{"compound": "adsorbate-free Ru(0001)", "system": "band of the Co-C stretch of CH bonded to two C and Co (mixed with the skeletal bend at CH bonded to two C and Co; one mode per cell) at the reacting site after the step CoCp(CO)2 → Co(C5H5)(CO)* + CO*, 1.0 nm² cell", "method": "rev-vdW-DF2", "remark": "the product may have lower forms", "mean length of the stretching bonds [Å]": 2.090}
{"compound": "niobium carbide", "space_group": "Fm-3m, #225", "system": "point defect Cl_i, another low site, Cl takes a site of C and pushes that atom out, Cl next to 6 Nb and 7 C, host C displaced off the lattice sites, 0.12 Å from the nearest ideal C site", "method": "r²SCAN", "remark": "rough, from a coarse k-mesh", "relaxation volume [Å³]": 23.5}
{"compound": "wurtzite AlN", "space_group": "P63mc", "system": "O on N's site next to interstitial H, net spin 0 μB at charge +2 and 1 μB at charge +1, in a metastable form at charge +2", "method": "HSE", "remark": "one charge is never the lowest (negative U); the pair isn't bound at some charges; the carrier changes its orbital on the way; one vibration describes it poorly; from an extrapolated curve; such barriers missed their lab check, and real ones can be far lower", "classical capture barrier from the configuration-coordinate curves (electron capture at charge +2) [eV]": 0.05, "Marcus capture barrier (electron capture at charge +2) [eV]": 0.07, "Marcus capture barrier (hole capture at charge +1) [eV]": 0.00}
{"compound": "gaseous Ni(CO)2(py)", "system": "name: dicarbonyl(pyridine)nickel", "method": "binary-encounter-Bethe (BEB) theory on Hartree-Fock orbitals with an ωB97M-V threshold", "remark": "not checked against measurements; its ionization threshold is unsure", "total electron-impact ionization cross section at 8 eV [Å²]": 0.169, "total electron-impact ionization cross section at 10 eV [Å²]": 0.532, "total electron-impact ionization cross section at 12 eV [Å²]": 1.18, "total electron-impact ionization cross section at 15 eV [Å²]": 2.42}
{"compound": "acid hydrolysis of the In–N bond in the InN cluster model In(NH2)2(NH3)-NHIn(NH2)2(NH3) by aqueous H3O⁺", "system": "3 further explicit waters, etchant at 1 mol/L, hydrolysis", "method": "LC-ωPBE-D3(BJ)/SMD//B3LYP-D4", "remark": "this method missed its lab check; includes the metal's uptake of water; the metal may hold too few waters; forms with a further bridge, which can be much lower, were left out", "Gibbs energy of the reactant complex relative to the separated reactants (25 °C) [kJ/mol]": -353.7, "Gibbs energy of the transition state relative to the separated reactants (In-N breaks, 25 °C) [kJ/mol]": -274.6, "Gibbs energy of the product complex relative to the separated reactants (25 °C) [kJ/mol]": -312.5}
{"compound": "anatase TiO2 with 4 P for Ti and 1 Ti vacancy in 16 formula units", "system": "lowest arrangement found, stress-free, space group P1, the ideal anatase cell's axes a ≤ b", "method": "DFT-LDA", "remark": "the same calculation in PBEsol on the r2SCAN+rVV10 structure missed its lab check", "optical permittivity along a": 5.13, "optical permittivity along b": 4.62, "optical permittivity along c": 4.60}
{"compound": "As-site-doped InAs (F-43m) with 5.6×10²⁰ Cl atoms per cm³ (3.12% of that sublattice)", "system": "periodic array of neutral dopants, at the undoped r2SCAN+rVV10 lattice, site symmetry mm2", "method": "r²SCAN", "remark": "not checked against measurements; the host is distorted throughout the cell", "linear lattice strain per dopant density [Å³]": -0.40, "calculated change in the band gap from the dopants' lattice strain alone [eV]": 0.004}
{"compound": "solid Ce(C13H23)3 (C13H23 has SMILES C=C(C=C([CH2-])C(C)(C)C)C(C)(C)C)", "system": "molecular crystal, space group P-1, 2 formula units per primitive cell", "method": "rev-vdW-DF2", "remark": "this method missed its lab check on differences between like compounds; this functional's sublimation energies depend on the pseudopotentials", "static sublimation energy (no vibrations) [kJ/mol]": 173.0, "sublimation enthalpy at 298 K (estimated as the static energy minus 2RT) [kJ/mol]": 168.1, "energy to separate the crystal into unrelaxed molecules [kJ/mol]": 177.8, "energy change of a free molecule on relaxing from its shape in the crystal [kJ/mol]": -4.7}